{"compound": "SiN2", "space_group": "Pa-3", "system": "Ge on Si's site", "method": "the study of a defect (r2SCAN, against HSE06's band edges)", "defect's formation energy in mid-gap, under the growth that favours it [eV]": 0.15}
{"compound": "Ca3Mg2Cu2P4", "space_group": "P-3m1, trigonal", "system": "Ga_{i}", "method": "the study of a defect (r2SCAN, against HSE06's band edges)", "defect's formation energy in mid-gap, under the growth that favours it [eV]": 3.00, "interstitial's formation energy in mid-gap, from its element [eV]": 2.91}
{"compound": "BiSb3Te6", "space_group": "R-3m, rhombohedral", "system": "H_{i}", "method": "the study of a defect (r2SCAN+rVV10, against HSE06's band edges)", "defect's formation energy in mid-gap, under the growth that favours it [eV]": 1.68}
{"compound": "GeAs4Se7", "space_group": "P-3m1, trigonal", "system": "Rh_{Ge}", "method": "the study of a defect (r2SCAN+rVV10, against HSE06's band edges)", "defect's formation energy in mid-gap, under the growth that favours it [eV]": 1.12}
{"compound": "Bi4SiSe7", "space_group": "P-3m1, trigonal", "system": "S_{i}", "method": "the study of a defect (r2SCAN+rVV10, against HSE06's band edges)", "defect's formation energy in mid-gap, under the growth that favours it [eV]": 0.24, "interstitial's formation energy in mid-gap, from its element [eV]": -0.80}
{"compound": "Ag2InBSe4", "space_group": "I-4", "system": "interstitial O", "method": "the study of a defect (r2SCAN, against HSE06's band edges)", "defect's formation energy in mid-gap, under the growth that favours it [eV]": 2.66, "interstitial's formation energy in mid-gap, from its element [eV]": -1.34}
{"compound": "YAl3N4", "space_group": "Cm, monoclinic", "system": "Cu_{Al}", "method": "the study of a defect (r2SCAN, against HSE06's band edges)", "defect's formation energy in mid-gap, under the growth that favours it [eV]": 2.49}
{"compound": "BN", "space_group": "F-43m", "system": "Be on B's site", "method": "the study of a defect (r2SCAN, against HSE06's band edges, with one trapped carrier's self-interaction removed)", "defect's formation energy in mid-gap, under the growth that favours it [eV]": 0.26}
{"compound": "CaZrN2", "space_group": "R-3m, rhombohedral", "system": "V_{N}", "method": "the study of a defect (r2SCAN, against HSE06's band edges)", "defect's formation energy in mid-gap, under the growth that favours it [eV]": -1.14}
{"compound": "8H-SiC", "system": "Mg_{Si}", "method": "the study of a defect (r2SCAN, against HSE06's band edges)", "defect's formation energy in mid-gap, under the growth that favours it [eV]": 3.57}
{"compound": "Y2Si2O7", "space_group": "P21/m, monoclinic", "system": "N_{i}", "method": "the study of a defect (r2SCAN, against HSE06's band edges)", "defect's formation energy in mid-gap, under the growth that favours it [eV]": 5.05, "interstitial's formation energy in mid-gap, from its element [eV]": 4.02}
{"compound": "Ag2InGaTe2Se2", "space_group": "C2", "system": "interstitial Na", "method": "the study of a defect (r2SCAN+rVV10, against HSE06's band edges)", "defect's formation energy in mid-gap, under the growth that favours it [eV]": 1.07, "interstitial's formation energy in mid-gap, from its element [eV]": -1.11}